According to r2SCAN on HSE06 geometries, the Ge-H pair (Ge_{Al}–H_{i}) in aluminum nitride (AlN) (charge -1, spin 1/2, about Cs symmetry, nucleus: Al with 4 N at 1.84 to 1.91 Å, 3.3 Å from the atom with the most spin, mean of 2 alike) (remark: this charge is never the stable one) has a ²⁷Al quadrupolar coupling constant of -4.83 MHz and an atomic spin population (Voronoi partitioning) of 0.003 electrons.